DFT results

Formula & Space group & Case & Method & Remark & Result \\
\hline
amorphous In-Zn oxide (In:Zn = 1:3) & - & O vacancy (charge +1; the missing O was bonded to 1 In and 3 Zn; nearest metals In at 1.9 Å, Zn at 2.0 Å, Zn at 2.1 Å, Zn at 2.3 Å and Zn at 3.4 Å) & LAK on r²SCAN geometries & not checked against measurements; a learned potential made the glass; it may ionize in a larger cell; this form is never the stable one in HSE06 & standard deviation σ of the entire In, Ga and H hyperfine pattern in ESR 337.4 mT; square root of the second central moment of the full EPR spectrum due to In, Ga and H hyperfine interactions without the nucleus contributing most 13.5 mT; fractional spin participation ratio in a supercell of approximately 150 atoms 0.057 \\
germanium–technetium neutral-atom pair in isolation & - & state: lowest found, energy reference: free atoms & scalar-relativistic ωB97M-V & not checked against measurements & E_int at R = 0.7 Å 627.2 eV; E_int at R = 0.8 Å 377.9 eV; E_int at R = 0.9 Å 236.9 eV; E_int at R = 1 Å 150.7 eV; E_int at R = 1.1 Å 96.23 eV; E_int at R = 1.2 Å 61.48 eV \\
0.50 ML O/Mo(110) in the (2×1) phase (3-fold hollow sites) & - & reaction Hf(NMe2)4 → HfC6H18N3* + C2H6N* (Hf(NMe2)4 = tetrakis(dimethylamido)hafnium), 1.12 nm² supercell, gas pressure 10 Pa & transition-state theory on optB88-vdW//r²SCAN+rVV10 & r2SCAN+rVV10 missed its lab check on sticking probabilities; no saddle was found; the adsorbed molecule has a nearly broken bond & log10 of the forward turnover frequency in s⁻¹ at 250 °C, neglecting the reverse reaction 4.1 \\
gaseous SiCl4(PMe3) & - & name: tetrachloro(trimethylphosphine)silicon & binary-encounter-Bethe (BEB) theory on Hartree-Fock orbitals with an ωB97M-V threshold & not checked against measurements & ionization rate constant K_iz for Maxwellian electrons at T_e = 2 eV 4.9e-16 m³/s; ionization rate constant K_iz for Maxwellian electrons at T_e = 3 eV 4.5e-15 m³/s; ionization rate constant K_iz for Maxwellian electrons at T_e = 5 eV 3.2e-14 m³/s; ionization rate constant K_iz for Maxwellian electrons at T_e = 10 eV 1.8e-13 m³/s \\
MgO & - & Sc_Mg center & r²SCAN & - & number of unpaired spins in charge state +1 0.0; number of unpaired spins in charge state 0 1 \\
a free-standing (100) film of 6 cation layers cut from θ (C2/m) Al2O3 & - & indexed on a 11.8 × 2.9 × 5.6 Å cell, 2×1 cell, with 2 HF taken up on each face per 33 Å² cell & r²SCAN+rVV10 & not checked against measurements & effective coordination number in cation layer 1 from the surface, averaged over both faces 4.6; effective coordination number in cation layer 2 from the surface, averaged over both faces 4.9; effective coordination number in cation layer 3 from the surface, averaged over both faces 4.9 \\
bare Ru(0001) slab & - & reaction Hf(MeCp)2Me(OMe) → Hf(MeCp)2(OMe)* + Me* (Hf(MeCp)2Me(OMe) = methoxo(methyl)bis(methylcyclopentadienyl)hafnium) at a full inhibitor layer of acetic acid (bound by AcOH → C2H3O2* + ½ H2; 7.6 per nm²), less one molecule per cell,, 1.57 nm² surface unit cell & r²SCAN+rVV10 & not checked against measurements; a surface atom is drawn up, over an unknown barrier; from a constrained structure, not a true saddle; the inhibitors move aside, over an unknown barrier & apparent activation energy relative to the separated reactants 3.83 eV; transition-state energy relative to the adsorbed state 4.45 eV; change in transition-state energy due to the inhibitor (inhibited − uninhibited, most favorable site on each) 5.54 eV \\
an adlayer of atomic H on Hf/N-terminated HfN(100) & - & 1.03 nm² cell & r²SCAN+rVV10//rev-vdW-DF2 & not checked against measurements; the program warned about an electronic state & adsorbate formation energy averaged over the layer, 1.0 nm⁻², with the chemical potential set by H2(g) -0.57 eV; adsorbate formation energy averaged over the layer, 3.9 nm⁻², with the chemical potential set by H2(g) -0.47 eV; adsorbate formation energy averaged over the layer, 9.7 nm⁻², with the chemical potential set by H2(g) -0.40 eV; adsorbate formation energy averaged over the layer, 11.7 nm⁻², with the chemical potential set by H2(g) -0.40 eV; adsorbate formation energy averaged over the layer, 13.6 nm⁻², with the chemical potential set by H2(g) -0.40 eV; adsorbate formation energy averaged over the layer, 15.6 nm⁻², with the chemical potential set by H2(g) -0.40 eV \\
second transition state in the aqueous cleavage of the Si-H bond of Si(OSiH3)3-H (a cluster model of silicon's native oxide) by water (helped by HF) & - & 3 further explicit waters, etchant at 1 mol/L, associative path; at this point: Si-H breaks and 2 H transfers & B3LYP-D4/C-PCM & - & r(Si–H_leaving) 1.702 Å; magnitude of the imaginary wavenumber 497 cm^-1 \\
c-CeO2(100) (fluorite, Fm-3m, free-standing slab, 7 cation layers) & - & adsorbate-free & LDA on r²SCAN+rVV10 geometries & not checked against measurements & E_surf (mean of both faces) 1.92 J/m^2; energy relative to the bulk cubic (fluorite, Fm-3m) phase 503.0 meV per cation; absolute difference in E_vac between the top and bottom surfaces 0.00 eV \\
atomic H coadsorbed with 6.0 preadsorbed CH3 per nm² on Rh(111) & - & 1.01 nm² surface supercell & optB88-vdW//rev-vdW-DF2 & the same calculation in rev-vdW-DF2 missed its lab check on clean surfaces; the search may have missed a lower arrangement of the layer & ΔE_form, H2(g) reference -0.52 eV; shift in adsorption energy vs. the clean surface (positive if weaker) -0.06 eV \\
non-crystalline Ga-Zn oxide of metal composition Ga:Zn = 5:1 & - & O atom (bonded to 3 Ga; 2.82 Å from the defect) at an O vacancy holding one H (charge -1; as H on metal; the missing O was bonded to 2 Ga and 2 Zn; nearest metals Ga at 1.4 Å, Ga at 1.7 Å, Ga at 2.1 Å, Ga at 3.0 Å and Ga at 3.6 Å) & r²SCAN & not checked against measurements; a learned potential made the glass; metals trap two of the electrons, and in HSE06 such forms are almost never as stable as charge +1; without the cell's charged background, about 0.2 eV higher per unit of positive charge; with the core hole its sign may differ & initial-state O 1s core-level shift (CLS) from the mean O binding energy in the defect-free film 0.16 eV; initial-state O 1s core-level shift (CLS) from the same atom's binding energy in the pristine structure -0.19 eV \\
W2C & No. 162 & Al diffusion by exchange with a vacancy, W-site substitutional–vacancy pair, vacancy also on the W site & PBEsol on r²SCAN geometries & not checked against measurements & E_b(solute–vacancy), with E_b > 0 for attraction 0.06 eV \\
clean (-111)-oriented monoclinic ZrO2 surface & - & surface Zr atom (bonded to 5 O, and to F of the adsorbate; 1.0 Å below the adsorbate-free surface's top heavy atom) beside reacted NF3 (split into NO (with O from the slab, with no bond to the surface) and 3 × F (on Zr)), coverage = 0.75/nm2 & PBEsol ΔSCF on r²SCAN+rVV10 geometries & its lab check passed, but had no case like this; other products may be lower; less sure for a transition metal in a compound & Zr 3d5/2 chemical shift referenced to the substrate's own Zr 3d5/2 line 0.36 eV \\
gas-phase dissociative ionization e⁻ + SiMe2(OiPr) → SiMe(OiPr) + CH3⁺ + 2 e⁻ & - & - & PBE0-D3(BJ)//ωB97X-D3(BJ) & not checked against measurements & thermodynamic threshold energy at 0 K 12.31 eV \\
La3Al & No. 221 & cell and coordinates from the r²SCAN meta-GGA & GGA-PBEsol & the lattice has imaginary phonons at 295 K in one or more functionals & ρ₀λ product (constant mean free path approximation) 11.7 ×10⁻¹⁶ Ω m² \\